DFT results

Q: What does BEEF-vdW give for InAl3AsBi3 (Amm2)?
A: The V/N is 32.9 Å^3/atom.

Task: estimate the GFN1-xTB (tight binding) result for Al2InP3 (P3m1).
Answer: V/N 23.1 Å^3/atom